First-principles data

We ran PET-OMAD-S (machine-learned potential) on YCo3B2 (yttrium cobalt boride) in P6/mmm and found that its C44 is 127.3 GPa, its ν (Hill average) is 0.275, its longitudinal sound velocity v_l (polycrystalline) is 6.838 km/s, its polycrystalline transverse sound velocity is 3.807 km/s and its θ_D from elastic constants is 576.2 K. In experiments on YCo3B2 (P6/mmm), the Debye temperature is 573 K (calorimetric, specific heat).
When the Ti-Ru-Ga compound TiRu2Ga in P4/mmm is calculated with PET-OMat-S (machine-learned potential), the C44 is 92.69 GPa, the ν (Hill average) is 0.307, the longitudinal sound velocity v_l (polycrystalline) is 5.851 km/s, the polycrystalline transverse sound velocity is 3.086 km/s and the θ_D from elastic constants is 424.4 K.